Calculated properties

1. Li1 Na1 Se2 Zn1 (010) surface (space group C2/m), 6.1-Å-thick slab: AM05 VBM depth below vacuum 4.43 eV
2. Al6 Ga1 P6 Sb1 (space group Cm), In replacing Al (site 4 of 6), site fraction 1/18: DFT (PBEsol) density of states N(E) averaged over approximately EF ± 0.4 eV 0.087 states/eV per atom
3. Sc2 Zn2 Zr3 (space group R3m): SevenNet-l3i5 (machine-learned potential) (remark: without LO-TO splitting) top zone-centre optical mode 179 cm⁻¹
4. Bi3 O2 Sb1 Sr8 (space group Amm2): r2SCAN+D4 (remark: doubtful: it includes the strain energy of another functional's geometry) formation energy -1.76 eV/atom
5. As1 Y1 Zr1 (100) surface (space group P4/nmm), 4.1-Å-thick slab: AM05 work function Φ 2.43 eV
6. Al2 As1 B2 N3 (010) surface (space group Cm), 4.0-Å-thick slab: PET-OMAD-S (machine-learned potential) (remark: doubtful: a label or description may not fit the structure that was computed) surface formation energy 1.06 J/m2
7. A15 Mo3Pt (space group Pm-3n): DFT (r2SCAN) density of states N(E) averaged over approximately EF ± 0.4 eV 0.930 states/eV per atom, Voigt–Reuss–Hill shear modulus 90.72 GPa, Young's modulus (Voigt–Reuss–Hill average) 246.0 GPa, elastic stiffness coefficient c11 519.2 GPa, elastic stiffness coefficient c12 167.7 GPa, elastic stiffness coefficient c44 56.32 GPa
8. BaAu2BiSb (space group P4/nmm), (100) surface, 7.4 Å film: r2SCAN+rVV10 work function Φ 4.04 eV
9. Hg1 Mg2 Se2 Te1 (space group P3m1): AK13 hole effective mass mh* harmonically averaged over directions 0.389 m_0
10. As2 Mg2 Sr1 (11-20) surface (space group P-3m1), 17.6-Å-thick slab: TASK VBM depth below vacuum 4.32 eV
11. Co2 Mo1 (10-10) surface (space group P63/mmc), 8.0-Å-thick slab: DFT (PBEsol) (remark: doubtful) work function Φ 4.47 eV
12. Cd3ZnS2Te2 (space group P3m1), (11-20) surface, 10.7 Å film: r2SCAN+SOC (remark: doubtful: it includes the strain energy of another functional's geometry) surface formation energy 0.25 J/m2